Q: What does r²SCAN give for CrMnIr2 in P4/mmm?
A: The unscreened plasma energy of free electrons is 5.52 eV, the least unscreened plasma energy over polarisations is 4.93 eV, the sunlight absorbed by an opaque piece is 37 %, the daylight through a 10 nm film is 10 %, the width of hyperbolic range is 0.00 eV and the mean interband ε2 from 800 to 2500 nm is 35.

Q: What does r²SCAN give for W4Cr3 in P6/mmm?
A: The interband ε2 (3 eV) is 27 and the interband ε2 (5 eV) is 14.